{"formula": "WC-type TaN", "case": "+0.75% (10-10) biaxial strain", "xc": "PBEsol", "lowest optical phonon frequency at Γ (imaginary shown as negative) [cm⁻¹]": 515.1}
{"formula": "ScZrRuCu", "sg": "Imm2", "xc": "PET-OMat-S (machine-learned potential)", "mean atomic volume [A^3/atom]": 17}